DFT results

Task: estimate the DFT-r2SCAN result for Pd2Cm2O7 (Fd-3m).
Answer: nearest-neighbour Pd–O distance 2.03 angstrom and Cm–O nearest-neighbor distance 2.24 angstrom

Q: What does DFT-r2SCAN give for cubic BiFe4Sb12 (Im-3)?
A: The nearest-neighbour Fe–Sb distance is 2.60 angstrom and the nearest-neighbour Bi–Sb distance is 3.45 angstrom.

Task: estimate the DFT-r2SCAN result for tetragonal Sn2InZn (P4/mmm).
Answer: nearest-neighbour Zn–Sn distance 2.99 angstrom and NN In–In separation 3.39 angstrom

Task: estimate the r2SCAN+rVV10 result for FrGdZnTe3 (Cmcm).
Answer: nearest-neighbour Zn–Te distance 2.64 angstrom, nearest-neighbour Gd–Te distance 3.08 angstrom and nearest-neighbour Fr–Te distance 3.88 angstrom